DFT results

breakdown of SiH$_3$SiH$_2$ already adsorbed on molybdenum (110) into SiH$_3$* and SiH$_2$* was studied in harmonic transition-state theory on rev-vdW-DF2 (remark: this method missed its lab check on barriers; the saddle is mainly another motion than the bond's breaking; further bonds break past the saddle), where its log10 of the forward rate coefficient in s⁻¹ at 200 °C equals 9.3, its log10 of the forward rate coefficient in s⁻¹ at 300 °C equals 9.8, its log10 of the forward rate coefficient in s⁻¹ at 400 °C equals 10.1 and its common logarithm of the rate constant of the back reaction in s⁻¹ per site, at 300 °C and unit coverages equals -5.0.
CCHCHC* → CHCHC* + C* on Ru(0001) was studied in harmonic transition-state theory on optB88-vdW//rev-vdW-DF2 (remark: the same calculation in rev-vdW-DF2 missed its lab check on barriers), where its log10 of the forward rate coefficient in s⁻¹ at 200 °C equals -0.7, its log10 of the forward rate coefficient in s⁻¹ at 300 °C equals 1.7, its log10 of the forward rate coefficient in s⁻¹ at 400 °C equals 3.4 and its common logarithm of the rate constant of the back reaction in s⁻¹ per site, at 300 °C and unit coverages equals 3.8.